Formula, System, Method, Remark, new La-S bond length in the product [Å]
hydroxylated (0001) slab of hexagonal La2O3 bearing 10.0 OH per square nanometer of surface, "reaction OH* + H2S → SH* + H2O (surface group's replacement), 1.20 nm² cell", r2SCAN+rVV10, the product isn't quite the equation's, 3.09